Computed values

Within DFT-r2SCAN, alpha-quartz O2Si is found to have a lowest optical phonon frequency at Γ (imaginary shown as negative) of 129.2 cm⁻¹. monoclinic Al3Co2CuRu2 (#10) was studied in SevenNet-0 (machine-learned potential), where its lowest optical phonon frequency at Γ (imaginary shown as negative) equals 90.23 cm⁻¹. Within DFT-PBE, cuprite (Cu2O) is found to have a lowest optical phonon frequency at Γ (imaginary shown as negative) of 61.11 cm⁻¹. orthorhombic AsIn6P5 (#21) was studied in SevenNet-0 (machine-learned potential), where its lowest optical phonon frequency at Γ (imaginary shown as negative) equals 62.26 cm⁻¹. Within DFT-PBEsol, antifluorite Rb2S is found to have a lowest optical phonon frequency at Γ (imaginary shown as negative) of 82.30 cm⁻¹, a mean electronic dielectric constant ε∞ of 3.267, a zero-frequency electronic refractive index (directional average) of 1.808 and an extraordinary minus ordinary refractive index of 0.000. cubic Cu3Sb2 (#224) was studied in DFT-PBEsol, where its lowest optical phonon frequency at Γ (imaginary shown as negative) equals -46.37 cm⁻¹. hexagonal HfMoN2 (#174) was studied in PET-OMat-S (machine-learned potential), where its lowest optical phonon frequency at Γ (imaginary shown as negative) equals 132.1 cm⁻¹. Within PET-OMAD-S (machine-learned potential), K2WO4 (C2/m) (-0.8% biaxial strain in the (001) plane) is found to have a lowest optical phonon frequency at Γ (imaginary shown as negative) of 18.10 cm⁻¹. Within SevenNet-0 (machine-learned potential), GeSi2N4 (Imma) (+1.6% biaxial strain in the (001) plane) is found to have a lowest optical phonon frequency at Γ (imaginary shown as negative) of 149.7 cm⁻¹. Within DFT-PBEsol, trigonal MgSe2Zn (#156) is found to have a lowest optical phonon frequency at Γ (imaginary shown as negative) of 49.95 cm⁻¹ and a mean electronic dielectric constant ε∞ of 5.979. Within MACE-MPA-0 (machine-learned potential), monoclinic Nb4P7Ta3 (#12) is found to have a lowest optical phonon frequency at Γ (imaginary shown as negative) of 38.59 cm⁻¹. tetragonal Ge2Ta (#139) (+2% strain applied along the [100] axis) was studied in DFT-PBEsol, where its lowest optical phonon frequency at Γ (imaginary shown as negative) equals 164.6 cm⁻¹. trigonal GeNb2 (#164) was studied in DFT-PBEsol, where its lowest optical phonon frequency at Γ (imaginary shown as negative) equals 151.9 cm⁻¹. Within DFT-PBE, Sc5InN6 (P2/m) (-2% uniaxial strain along [010]) is found to have a lowest optical phonon frequency at Γ (imaginary shown as negative) of 125.0 cm⁻¹. B2 MoTa (biaxial ε∥ = +1%, (111) plane) was studied in DFT-PBE, where its lowest optical phonon frequency at Γ (imaginary shown as negative) equals 215.2 cm⁻¹. Within PET-OMAD-S (machine-learned potential), monoclinic CHf3N2 (#12) is found to have a lowest optical phonon frequency at Γ (imaginary shown as negative) of 126.0 cm⁻¹. Within CHGNet 0.3.0 (machine-learned potential), orthorhombic GeSi5 (#44) (uniaxially strained by +3% along [001], zero transverse strain) is found to have a lowest optical phonon frequency at Γ (imaginary shown as negative) of 95.21 cm⁻¹. Co3Ni4Cu (P3m1) was studied in MACE-MPA-0 (machine-learned potential), where its lowest optical phonon frequency at Γ (imaginary shown as negative) equals 51.48 cm⁻¹. trigonal HgS2Zn (#156) was studied in Stillinger-Weber (force field), where its lowest optical phonon frequency at Γ (imaginary shown as negative) equals 18.83 cm⁻¹. Within rev-vdW-DF2, 2H-SnS2 (P-3m1) is found to have a lowest optical phonon frequency at Γ (imaginary shown as negative) of 185.9 cm⁻¹. Within PET-OMat-S (machine-learned potential), rhombohedral PbS3Sn4Te2 (#160) is found to have a lowest optical phonon frequency at Γ (imaginary shown as negative) of -44.67 cm⁻¹. Within DFT-PBEsol, orthorhombic Al4N2PSb (#25) is found to have a lowest optical phonon frequency at Γ (imaginary shown as negative) of 50.64 cm⁻¹. tetragonal CdS2Sn (#123) (+3% strain applied along the [100] axis) was studied in DFT-r2SCAN, where its lowest optical phonon frequency at Γ (imaginary shown as negative) equals -37.59 cm⁻¹. monoclinic MnNaO2 was studied in DFT-PBE (remark: not the ground state), where its lowest optical phonon frequency at Γ (imaginary shown as negative) equals 148.9 cm⁻¹. sulvanite-type Cu3S4Ta (#215) (constrained to the Cu3TaSe4 lattice) was studied in PET-OMAD-S (machine-learned potential), where its lowest optical phonon frequency at Γ (imaginary shown as negative) equals 84.41 cm⁻¹. Within EAM (force field), rhombohedral CoFe2Ni2 (#166) is found to have a lowest optical phonon frequency at Γ (imaginary shown as negative) of 69.55 cm⁻¹. orthorhombic GeHf2SiTe8 (#47) was studied in PET-OMat-S (machine-learned potential), where its lowest optical phonon frequency at Γ (imaginary shown as negative) equals -97.81 cm⁻¹. Within DFT-PBEsol, wurtzite CdO (P63mc) (+2% biaxial strain in the (11-20) plane) is found to have a lowest optical phonon frequency at Γ (imaginary shown as negative) of 51.82 cm⁻¹. Within r2SCAN+D3(BJ), cubic CeOS (#216) is found to have a lowest optical phonon frequency at Γ (imaginary shown as negative) of 142.6 cm⁻¹. InGa2Al2P5 (Cm) was studied in GFN1-xTB (tight binding), where its lowest optical phonon frequency at Γ (imaginary shown as negative) equals 61.75 cm⁻¹. trigonal HfMo2N3 (#164) was studied in SevenNet-l3i5 (machine-learned potential), where its lowest optical phonon frequency at Γ (imaginary shown as negative) equals 48.48 cm⁻¹. Within MACE-MPA-0 (machine-learned potential), MgMnO2 (R-3m) (remark: not the ground state) is found to have a lowest optical phonon frequency at Γ (imaginary shown as negative) of 164.8 cm⁻¹.